Calculated properties

Pr2Sm3NpN6 in C2/m | r2SCAN meta-GGA | nearest-neighbour Np–N distance: 2.43 Å | nearest-neighbour Sm–N distance: 2.50 Å | nearest-neighbour Pr–N distance: 2.58 Å